{"compound": "BeAs2", "space_group": "C2/c", "system": "temp. 300 K", "method": "r2SCAN meta-GGA", "κL along a in a single 100 nm grain [W/(m·K)]": 16, "grain-interior phonon thermal conductivity parallel to b at 100 nm grain size [W/(m·K)]": 14, "phonon thermal conductivity in the c direction inside one 100 nm grain [W/(m·K)]": 10}
{"compound": "NaTbSe2", "space_group": "R-3m", "system": "at 600 K", "method": "r²SCAN+rVV10", "κL along a in a single 100 nm grain [W/(m·K)]": 2.0, "grain-interior phonon thermal conductivity parallel to b at 100 nm grain size [W/(m·K)]": 2.0, "phonon thermal conductivity in the c direction inside one 100 nm grain [W/(m·K)]": 0.68}
{"compound": "Al2SiS", "space_group": "I-42d", "system": "temp. 600 K", "method": "r2SCAN meta-GGA", "κL along a in a single 100 nm grain [W/(m·K)]": 7.0, "grain-interior phonon thermal conductivity parallel to b at 100 nm grain size [W/(m·K)]": 7.0, "phonon thermal conductivity in the c direction inside one 100 nm grain [W/(m·K)]": 6.4}
{"compound": "Ca4PdO6", "space_group": "R-3c", "system": "temp. 600 K", "method": "r2SCAN meta-GGA", "κL along a in a single 100 nm grain [W/(m·K)]": 1.8, "grain-interior phonon thermal conductivity parallel to b at 100 nm grain size [W/(m·K)]": 1.8, "phonon thermal conductivity in the c direction inside one 100 nm grain [W/(m·K)]": 2.7}
{"compound": "Lu7YO12", "space_group": "I2_12_12_1", "system": "temp. 300 K", "method": "r2SCAN meta-GGA", "κL along a in a single 100 nm grain [W/(m·K)]": 5.0, "grain-interior phonon thermal conductivity parallel to b at 100 nm grain size [W/(m·K)]": 5.2, "phonon thermal conductivity in the c direction inside one 100 nm grain [W/(m·K)]": 5.1}
{"compound": "CaZnCoF6", "space_group": "P-31c", "system": "at 300 K", "method": "r²SCAN+U", "κL along a in a single 100 nm grain [W/(m·K)]": 4.3, "grain-interior phonon thermal conductivity parallel to b at 100 nm grain size [W/(m·K)]": 4.3, "phonon thermal conductivity in the c direction inside one 100 nm grain [W/(m·K)]": 3.2}
{"compound": "CaPtO3", "space_group": "Pnma", "system": "at 300 K", "method": "r2SCAN meta-GGA", "κL along a in a single 100 nm grain [W/(m·K)]": 4.2, "grain-interior phonon thermal conductivity parallel to b at 100 nm grain size [W/(m·K)]": 3.6, "phonon thermal conductivity in the c direction inside one 100 nm grain [W/(m·K)]": 3.2}
{"compound": "Cu3VTe2Se2", "space_group": "Cmm2", "system": "temp. 600 K", "method": "r2SCAN meta-GGA", "κL along a in a single 100 nm grain [W/(m·K)]": 1.9, "grain-interior phonon thermal conductivity parallel to b at 100 nm grain size [W/(m·K)]": 1.8, "phonon thermal conductivity in the c direction inside one 100 nm grain [W/(m·K)]": 1.6}
{"compound": "KPrS2", "space_group": "R-3m", "system": "at 600 K", "method": "r²SCAN+rVV10", "κL along a in a single 100 nm grain [W/(m·K)]": 2.1, "grain-interior phonon thermal conductivity parallel to b at 100 nm grain size [W/(m·K)]": 2.1, "phonon thermal conductivity in the c direction inside one 100 nm grain [W/(m·K)]": 0.87}
{"compound": "FeSc2SnO6", "space_group": "P1", "system": "temp. 300 K", "method": "r²SCAN+U", "κL along a in a single 100 nm grain [W/(m·K)]": 5.5, "grain-interior phonon thermal conductivity parallel to b at 100 nm grain size [W/(m·K)]": 5.3, "phonon thermal conductivity in the c direction inside one 100 nm grain [W/(m·K)]": 5.1}
{"compound": "BaGaAsO", "space_group": "P6_3mc", "system": "temp. 600 K", "method": "r2SCAN meta-GGA", "κL along a in a single 100 nm grain [W/(m·K)]": 2.8, "grain-interior phonon thermal conductivity parallel to b at 100 nm grain size [W/(m·K)]": 2.8, "phonon thermal conductivity in the c direction inside one 100 nm grain [W/(m·K)]": 1.3}
{"compound": "ErVO4", "space_group": "I41/amd", "system": "at 300 K", "method": "r2SCAN meta-GGA", "κL along a in a single 100 nm grain [W/(m·K)]": 4.9, "grain-interior phonon thermal conductivity parallel to b at 100 nm grain size [W/(m·K)]": 4.9, "phonon thermal conductivity in the c direction inside one 100 nm grain [W/(m·K)]": 6.4}
{"compound": "La2O2Se (lanthanum oxyselenide)", "space_group": "P-3m1", "system": "temp. 300 K", "method": "r2SCAN meta-GGA", "κL along a in a single 100 nm grain [W/(m·K)]": 6.7, "grain-interior phonon thermal conductivity parallel to b at 100 nm grain size [W/(m·K)]": 6.7, "phonon thermal conductivity in the c direction inside one 100 nm grain [W/(m·K)]": 4.9}
{"compound": "MnInAlSe4", "space_group": "I-4", "system": "temp. 600 K", "method": "r²SCAN+rVV10", "κL along a in a single 100 nm grain [W/(m·K)]": 1.4, "grain-interior phonon thermal conductivity parallel to b at 100 nm grain size [W/(m·K)]": 1.4, "phonon thermal conductivity in the c direction inside one 100 nm grain [W/(m·K)]": 2.0}
{"compound": "GdMoN3", "space_group": "C2/c", "system": "temp. 300 K", "method": "r2SCAN meta-GGA", "κL along a in a single 100 nm grain [W/(m·K)]": 3.0, "grain-interior phonon thermal conductivity parallel to b at 100 nm grain size [W/(m·K)]": 2.3, "phonon thermal conductivity in the c direction inside one 100 nm grain [W/(m·K)]": 4.7}
{"compound": "Li8NbO6", "space_group": "P-1", "system": "temp. 300 K", "method": "r2SCAN meta-GGA", "κL along a in a single 100 nm grain [W/(m·K)]": 3.3, "grain-interior phonon thermal conductivity parallel to b at 100 nm grain size [W/(m·K)]": 3.3, "phonon thermal conductivity in the c direction inside one 100 nm grain [W/(m·K)]": 3.6}